Simulation summary

DFT (r2SCAN) run on CoMn3La2Ge4 (C222, No. 21) finished: density of states within about 0.4 eV of the Fermi energy = 0.475 states/eV per atom, spin polarization near the Fermi level = -35.51 %, highest Γ-point phonon frequency of the simulation cell = 248.5 cm⁻¹, largest atomic spin magnetic moment = 4.006 μ_B, enthalpy of mixing ΔH_mix from the I4/mmm end members LaMn2Ge2 and LaCo2Ge2 = 6.594 meV/atom
PET-OMat-S (machine-learned potential) run on AlKC2O6 (R-3, No. 148) finished: Voigt–Reuss–Hill shear modulus = 37.49 GPa, modulus of elasticity (Hill average) = 93.36 GPa, C11 = 184.1 GPa, C12 = 34.44 GPa, C13 = 32.88 GPa, C33 = 58.94 GPa
DFT (r2SCAN) run on VTlK2Se4 (I-42m, No. 121), at 1.5 GPa finished: V/N = 28.6 Å³ per atom
DFT (r2SCAN) run on MoZrN (P4/nmm, No. 129) finished: mass density = 8.273 g/cm3, mean distance to the closest neighbouring atom = 2.223 Å, unit cell dimension a = 3.216 Å, lattice parameter c = 7.808 Å, average distance from the Zr site to its 5 nearest neighbors = 2.279 Å
DFT (r2SCAN) run on GaRh3CaGe (P-6m2, No. 187) finished: ρ_0 × λ (∥ c) = 5.258 10⁻¹⁶ Ω m²
MACE-MPA-0 (machine-learned potential) run on ZnCd2MgTe4 (R3m, No. 160) finished: ΔH_f = -0.58 eV per atom
DFT (r2SCAN) run on HgCd3SeTe3 (R3m, No. 160) finished: m_e* = 0.05 mₑ
SevenNet-0 (machine-learned potential) run on MgP2O6 (P-31m, No. 162) finished: ΔH_f = -2.18 eV per atom
DFT (PBEsol) run on In2Cu2AuPdZr2 (P-4m2, No. 115) finished: bulk modulus B_0 = 142 GPa
DFT (PBEsol) run on AlPt2TiCa (I-4m2, No. 119) finished: lowest zone-centre optic mode frequency (negative when imaginary) = 104.9 cm⁻¹, phonon contribution to the basal-plane electrical resistivity at 300 K = 49.72 μΩ cm, ρ_ph(300 K) along c = 79.53 μΩ cm, EPC constant λ = 0.508, electronic mean free path at T = 300 K = 2.889 nm
DFT (r2SCAN) run on Ag5Cu (P4/mmm) finished: phonon contribution to the basal-plane electrical resistivity at 300 K = 2.262 μΩ cm, ρ_ph(300 K) along c = 2.287 μΩ cm, EPC constant λ = 0.163, electronic mean free path at T = 300 K = 39.57 nm
DFT (r2SCAN) run on BeCdGe2Bi4 (I-4, No. 82), on the lattice of BeCdSn2Bi4 finished: lowest zone-centre optic mode frequency (negative when imaginary) = 38.99 cm⁻¹
DFT (PBEsol) run on TeO2 (Fdd2, No. 43) finished: unit cell dimension b = 10.55 Å, lattice parameter c = 4.575 Å, mass density = 5.679 g/cm3, mean distance to the closest neighbouring atom = 1.907 Å [expt.: TeO2 (α (paratellurite), P41212): density 6 g/cm³ (single crystal)]
DFT (r2SCAN) run on Ga4Re3MnSi4 (I4mm, No. 107) finished: lowest zone-centre optic mode frequency (negative when imaginary) = 106.8 cm⁻¹
DFT (r2SCAN) run on Hf2Ge (I4/mcm, No. 140), +4.5% uniaxial strain along [100] (remark: doubtful) finished: density of states within about 0.2 eV of the Fermi energy = 0.308 states/eV per atom
DFT-LDA run on Sn3Ge2S10 (P-3m1, No. 164), -2.4% biaxial strain in the (0001) plane finished: strain energy = 13.00 meV/atom, ⟨σ_∥⟩ (tension positive) = -4.372 GPa
DFT (PBEsol) run on ZnK4Sb2 (R-3m, No. 166) finished: ΔH_f = -0.40 eV per atom
r2SCAN+D3(BJ)-ATM run on Re4S5Se3 (Cm, No. 8) (remark: doubtful: the cells may differ in a second way, such as a distortion that only some of them made, so their differences needn't come from the stated change) finished: density of states within about 0.4 eV of the Fermi energy = 0.269 states/eV per atom
DFT-LDA run on Al2Cu2SeTe3 (C2, No. 5) finished: harmonic average of the effective mass of holes over crystal directions = 0.237 mₑ
DFT (PBEsol) run on CsF2 (I4/mmm, No. 139), +1.8% shear strain between [110] and [001] (remark: doubtful: the differences between the cells may be largely numerical noise or rounding; without LO-TO splitting) finished: highest phonon wavenumber at q = 0 (without LO–TO splitting) = 302 cm⁻¹
PET-OMAD-S (machine-learned potential) run on InAl4P3Bi2 (R3m, No. 160) finished: lowest zone-centre optic mode frequency (negative when imaginary) = 18.72 cm⁻¹, mean phonon thermal conductivity κ_ph at a temperature of 300 K = 4.557 W/m-K, basal-plane (⊥ c) lattice thermal conductivity at T = 300 K = 6.020 W/m-K, lattice thermal conductivity κ_L along c at 300 K = 1.631 W/m-K, direction-averaged lattice contribution to the thermal conductivity at 300 K with every element isotopically pure = 4.558 W/m-K
r2SCAN+D3(BJ)-ATM run on ZnS (R3m), on the lattice of ZnSe finished: average high-frequency dielectric constant = 5.473, isotropically averaged refractive index n(λ → ∞) = 2.339, optical birefringence (extraordinary minus ordinary) = 0.013 [expt.: unstrained ZnS (cubic, F-43m): electronic permittivity 5.1 (298 K); unstrained ZnS (phase not stated): refractive index 2.356 (298 K); unstrained ZnS (wurtzite, P63mc): size of the birefringence 0.02]
HSE06+D3(BJ) run on TaMo2VS8 (Pmm2, No. 25) finished: computed bandgap = 0.00 eV
DFT-LDA run on CoRhCaP2 (I-4m2, No. 119), +3% shear strain between [110] and [001] finished: computed bandgap = 0.00 eV